{"compound": "Cd5S4Se", "space_group": "I-4", "method": "DFT-HSE06", "a-axis lattice constant [Å]": 9.385, "unit-cell edge length c [Å]": 5.938, "ρ_calc [g cm⁻³]": 4.885, "average nearest-neighbor distance [Å]": 2.559, "shortest nearest-neighbor distance [Å]": 2.548}
{"compound": "Zn4Zr3Se", "space_group": "I4/mcm, no. 140", "system": "zinc-site indium, 1 in 16", "method": "DFT-r2SCAN", "a-axis lattice constant [Å]": 7.427, "unit-cell edge length c [Å]": 10.34, "mean distance between the dopant and its 3 nearest neighbours [Å]": 2.612, "change in cell volume per atom [%]": 1.511}
{"compound": "Mo5B2P", "space_group": "Fmmm, no. 69", "method": "DFT-r2SCAN", "a-axis lattice constant [Å]": 8.437, "b [Å]": 8.445, "unit-cell edge length c [Å]": 11.10}
{"compound": "VNbTa6C4", "space_group": "P3m1, no. 156", "method": "DFT-PBEsol", "a-axis lattice constant [Å]": 3.078, "unit-cell edge length c [Å]": 19.45}